Computed values

Formula	Case	Functional	Remark	Result
clean anatase TiO2(101) surface	Mo atom (bonded to 6 C) of intact adsorbed Mo(CO)6, adsorbate coverage of 0.86 per nm²	PBEsol ΔSCF on r2SCAN+rVV10 geometries	not checked against measurements; less sure for a transition metal in a compound	Mo 3d5/2 chemical shift relative to Mo bonded to 6 C in gas-phase hexacarbonylmolybdenum(0) -0.32 eV
unpassivated silicon (100) in the p(2×2) tilted-dimer structure	Mo atom (in Cl3Mo; bonded to 3 Cl, and to 3 Si of the surface) of reacted MoCl5 (split into Cl3Mo (on Si) and 2 × Cl (on Si)), adsorbate coverage of 0.85 per nm²	PBEsol ΔSCF on r2SCAN+rVV10 geometries	not checked against measurements; other products may be lower; about the mean of a spin-split line; less sure for a transition metal in a compound	Mo 3d5/2 chemical shift relative to Mo bonded to 6 C in gas-phase hexacarbonylmolybdenum(0) -1.70 eV
pristine hexagonal La2O3(0001)	Mo atom (bonded to 6 F, and to O of the surface) of intact adsorbed MoF6, adsorbate coverage of 0.83 per nm²	PBEsol ΔSCF on r2SCAN+rVV10 geometries	not checked against measurements; partly dissociated, with a bond stretched by over 18%; at best metastable, as a reacted form is lower; a bond of the surface opens; a little less sure, as it converged slowly; less sure for a transition metal in a compound	ΔE_B(Mo 3d5/2) relative to Mo bound to 6 F in MoF6(g) -5.15 eV
bare GaN(10-10)	Mo atom (bonded to 6 F, and to N of the surface) of intact adsorbed MoF6, coverage 1.01 per nm²	PBEsol ΔSCF on r2SCAN+rVV10 geometries	not checked against measurements; less sure, as electrons probably drifted into a level that the hole pulls down; less sure for a transition metal in a compound	ΔE_B(Mo 3d5/2) relative to Mo bound to 6 F in MoF6(g) -5.36 eV
clean (001)-oriented C54 TiSi2 surface	Mo atom (bonded to 5 Cl, and to 2 Si and 2 Ti of the surface) of intact adsorbed MoCl5, adsorbate coverage of 0.64 per nm²	r2SCAN ΔSCF on r2SCAN+rVV10 geometries	not checked against measurements; the thin slab distorts; the surface is metastable, as it has a lower form; at best metastable, as a reacted form is lower; about the mean of a spin-split line; less sure for a transition metal in a compound	Mo 3d5/2 core-level shift vs. Mo bonded to 6 C in gaseous molybdenum hexacarbonyl (adsorbate-free surface work function added) -2.89 eV; initial-state part of the Mo 3d5/2 shift (relative to Mo bonded to 6 C in gaseous hexacarbonylmolybdenum, after adding the adsorbate-free surface's work function) 0.21 eV; final-state (screening) part of the Mo 3d5/2 shift (relative to Mo bonded to 6 C in gaseous hexacarbonylmolybdenum, after adding the adsorbate-free surface's work function) -3.10 eV
hydroxylated (0001) surface of α-Al2O3 with a bridging OH density of 15.3 nm⁻²	Mo atom (in a molecule with no bond to the surface; bonded to 4 N) of intact adsorbed Mo(NtBu)2(NMe2)2, adsorbate coverage of 0.73 per nm²	r2SCAN ΔSCF on r2SCAN+rVV10 geometries	not checked against measurements; less sure for a transition metal in a compound	core-level Mo 3d5/2 binding-energy shift (relative to Mo bonded to 4 N in gaseous Mo(NtBu)2(NMe2)2) -0.59 eV; initial-state part of the Mo 3d5/2 shift (relative to Mo bonded to 4 N in gaseous Mo(NtBu)2(NMe2)2) 0.05 eV; final-state (screening) part of the Mo 3d5/2 shift (relative to Mo bonded to 4 N in gaseous Mo(NtBu)2(NMe2)2) -0.64 eV
H_fcc/Ru(0001) at θ_H = 1	Mo atom (in C12H31MoN4, which has no bond to the surface; bonded to 4 N) of reacted Mo(NtBu)2(NMe2)2 (turned into C12H31MoN4 (with H from the slab, with no bond to the surface)), adsorbate coverage of 0.63 per nm²	RPBE ΔSCF on r2SCAN+rVV10 geometries	not checked against measurements; other products may be lower; a charge-transfer final state, so the main line may lie higher; less sure for a transition metal in a compound	core-level Mo 3d5/2 binding-energy shift (relative to Mo bonded to 4 N in gaseous Mo(NtBu)2(NMe2)2, after adding the adsorbate-free surface's work function) 0.15 eV